DFT results

According to r2SCAN ΔSCF on r2SCAN+rVV10 geometries, a C atom (bonded to O and 2 C, and to Ta of the surface; one of 2 alike) of intact adsorbed hexafluoroacetylacetone (enol) on Ta(110) (clean surface) (0.81 nm⁻² coverage) (remark: its lab check passed, but had no case like this) has a C 1s core-level binding energy relative to E_F (calibrated against one experimental peak) of 285.88 eV.
According to HSE06, Au incorporated on the Sn sublattice in rutile tin dioxide (charge 0, spin 1/2, about C2h symmetry, nucleus: Au with 6 O at 2.01 to 2.20 Å, part of the defect and with the most spin) (remark: transition-metal guests' couplings missed their lab check; the orbital term is left out, and may be large) has an A_iso(¹⁹⁷Au) of -90.3 MHz and a dipolar part T of the ¹⁹⁷Au hyperfine coupling (A∥ = a_iso + 2T) of 19.1 MHz.